DFT results

| Crystal | Theory | Y-C bond length (central atom to ligand) [Å] | Y-Cl bond length (central atom to ligand) [Å] | Intrinsic atomic orbital charge on the central Y [e] | QTAIM atomic charge q(Y) at the central atom [e] |
|---|---|---|---|---|---|
| gaseous YEtCl2 | PBE0-D3(BJ) | 2.285 | 2.459 | 1.28 | 2.06 |